We ran DFT-r2SCAN on a Si dangling bond with N, N, O back bonds plus an extra SH, near the interface of Si4O5N2 and Si(001) (4.1 Å from interface 1 on the amorphous Si4O5N2 side) (remark: one site in one model; this method missed its lab check) and found that its S–H interatomic distance, q = 0 is 1.332 Å, its harmonic S-H stretch frequency at charge 0 is 2698 1/cm, its anharmonic S-H stretch LVM frequency, charge state 0 is 2564 1/cm, its harmonic S–D stretching frequency, charge state 0 is 1938 1/cm and its anharmonic fundamental S–²H stretch wavenumber, charge state 0 is 1869 1/cm.